formula & symmetry & case & method & remark & result \\
\hline
amorphous ternary oxide containing indium and gallium in a mole ratio of 2 to 1 & - & In atom (bonded to 6 O; 3.17 Å from the defect) at interstitial H (charge -1; as H on metal; nearest metals In at 1.9 Å, In at 2.3 Å, Ga at 3.0 Å, Ga at 3.1 Å and In at 3.2 Å) & LAK on r2SCAN geometries & such values missed their lab check, which had only other elements; a learned potential made the glass; usually not the lowest form at this charge & ¹¹⁵In nuclear quadrupole coupling constant (C_Q) 203 MHz \\
Ga–O scission by H3PO4(aq) in a cluster model of In, Ga, Zn or Sn oxide such as IGZO or ITO (Ga(OH)2(H2O)–OZn(OH)(H2O)2) & - & extra explicit H2O: 3, etchant: 1 mol/L, path: alternative to lowest found, mechanism: metal binds incoming group first & r2SCAN-D4/SMD//B3LYP-D4 & this method missed its lab check; the metal has fewer neighbors than in many solids, so may react far more easily than its film; the metal may hold too few waters; ωB97M-V's barriers on metals are below measured ones; forms with a further bridge, which can be much lower, were left out & Δ‡G at 25 °C (greatest increase from the reactants or any preceding local minimum) 41.3 kJ/mol \\
Al3InP4 & P-43m & La substituting for In, ordered compound, μi set to the pure elements & DFT-HSE06 & a hybrid suits this metal reservoir poorly; not checked against measurements & energy of defect formation with the Fermi level at the gap centre -0.32 eV; ground-state defect charge for EF − EV = Eg/2 0.00 e; E_f(q = +1, EF = E_VBM) -0.39 eV; E_f(q = 0, EF = E_VBM) -0.32 eV \\
RC for the gas-phase protolysis MoO2F2 + (CH3)2NNH2 → MoO2(CH3N(CH3)NH)F + HF & - & spin singlet & ωB97M-V//ωB97X-D3(BJ) & not checked against measurements & relative enthalpy ΔH at 298 K (isolated reactants taken as zero) -105.0 kJ/mol \\